Simulation summary

With OFR2, we obtain for Rh2NiAl [Fm-3m, #225] a magnetic moment per atom of 0.49 μB per atom.
With r2SCAN+rVV10, we obtain for fluorite-type cobalt disilicide an electronic DOS in a window of about ±0.4 eV centered on the Fermi energy of 0.297 states/eV per atom.
Calculations on As_S in Cu2GeS2Te [Imm2, #44] (1 of 10 replaced) with GGA-PBEsol yield an energy of substitution of 1.15 eV.
Calculations on In4Hf3O12 [P1, #1] with GGA-PBEsol yield a strong-absorption edge at α = 10 × 10⁴ cm⁻¹ of 3.943 eV, a reflectance R at λ = 589 nm of 15.55 %, a refractive index at a wavelength of 589 nm of 2.302, an extinction coefficient at 589 nm of 0.000, a refractive index at a wavelength of 193 nm of 2.381 and an extinction coefficient at 193 nm of 1.075.
With HSE06, we obtain for Nb9SeS8 [R3m, #160] (close dopant pair) (remark: doubtful: it includes the strain energy of another functional's geometry) an E_int of the pair (< 0 for attraction) of -0.115 eV.
With HSE06, we obtain for Li8ZnCdN4 [P2/m, #10] an optical transition energy (median) of 5.447 eV.
Calculations on a (11-20) surface slab of Zr4CSb2As (around 7 angstroms thick, outermost antimony swapped out for phosphorus) with HSE06 yield an electronic DOS in a window of about ±0.2 eV centered on the Fermi energy of 0.520 states/eV per atom.
Calculations on a (11-20)-oriented RuNi surface [P3m1, #156] (5.3 Å thick) with GGA-PBEsol yield a magnetic moment per atom of 0.22 μB per atom.
With LDA, we obtain for a neutral Ag-on-Sr antisite in SrYAgSe3 [P21/m] (24-atom cell, from the pure elements) (remark: doubtful: it includes the strain energy of another functional's geometry) a defect formation enthalpy ΔH_f of 5.31 eV.
With PBEsol+DMFT, we obtain for the (100) surface of Na2Fe2OSe2 [I4/mmm] (6.0 Å film) a long-time d-shell moment in the paramagnet (maximum over sites) of 3.354 μ_B and a max. instantaneous d moment of 3.433 μ_B.
Calculations on Re_Zn in hexagonal zinc sulfide (1 of 24 replaced) with LDA (remark: doubtful: it includes the strain energy of another functional's geometry) yield an energy of substitution of 5.08 eV.
With GGA-PBEsol, we obtain for RbAgF2 [R-3m, #166] an average electron effective mass of 0.96 m0.
With r2SCAN+rVV10, we obtain for Hg_Al in iron monoaluminide (FeAl) [Pm-3m, #221] (25% Hg-doped) (remark: doubtful: the cells may be in different spin or electronic states, so their differences needn't come from the stated change) an electronic DOS in a window of about ±0.4 eV centered on the Fermi energy of 1.046 states/eV per atom and a spin polarization P close to the Fermi level of -73.20 %.
With HSE06, we obtain for neutral v_Ba in Ba2Ag3InAl4 [P-4m2, #115] (30-site supercell) an electronic DOS in a window of about ±0.4 eV centered on the Fermi energy of 0.469 states/eV per atom.
With SG4, we obtain for a (001) slab of potassium dichloroiodate (KICl2) [C2/c, #15] (8.7 Å thick) an ionisation energy of 6.27 eV.
Calculations on a (001)-oriented ZrTiN surface [C2/m, #12] (4.9 Å thick) with vdW-DF-C09 yield a workfunction of 3.30 eV.
Calculations on AgGaSn2 [P4/mmm] with r²SCAN yield a ΔE_f of 0.18 eV/atom.
With GGA-PBEsol, we obtain for Sr2RhGa [R3m, #160] an electronic DOS in a window of about ±0.2 eV centered on the Fermi energy of 0.747 states/eV per atom, a G_H of 8.46 GPa, a modulus of elasticity (Hill average) of 23.00 GPa, a C11 of 62.44 GPa, a C12 of 41.29 GPa and a C13 of 11.64 GPa.
Calculations on Sn substituting for Ge in Sr3GeO [Pnma] (1 in 8) with HSE06 yield a theoretical largest spacing between adjacent energy levels near the Fermi level of 0.628 eV and a theoretical HOMO-LUMO energy gap ΔE_HL of 0.628 eV.
Calculations on a (001)-oriented Y4CoAg surface [C2/c, #15] (11.6 Å thick) with r²SCAN (remark: doubtful: it includes the strain energy of another functional's geometry) yield a surface energy γ of 1.25 J m⁻².
With GGA-PBEsol, we obtain for a (100)-oriented Cs2PbCl2Br2 surface [I4/mmm, #139] (5.6 Å thick) a theoretical E_gap of 3.38 eV.
Calculations on Li4Ba2Cd4SiGe3 [Cm, #8] with PET-OMat-S (machine-learned potential) yield a S-wave velocity of the polycrystalline material of 2.163 km s⁻¹ and a Debye temperature from elastic wave velocities of 250.5 K.
Calculations on neutral Mg_Ni in MgNi [P63/mmc, #194] (supercell size: 36 atoms, chemical potential limit: Ni-rich) with r2SCAN+rVV10 yield a defect formation enthalpy ΔH_f of 0.85 eV.
Calculations on a (11-20)-oriented Ca4Ag2ZnGa surface [R-3m, #166] (7.7 Å thick) with WC yield a theoretical E_gap of 0.00 eV.